First-principles data

1. amorphous InGaZnO4 (cooled at 3 K/ps), O atom (bonded to 2 In and 1 Zn at 2.00 to 2.20 Å), defect-free, quenched sample 4: r2SCAN (remark: such values missed their lab check; a learned potential made the glass) quadrupole coupling C_Q of ¹⁷O 5.96 MHz, field-gradient asymmetry η 0.23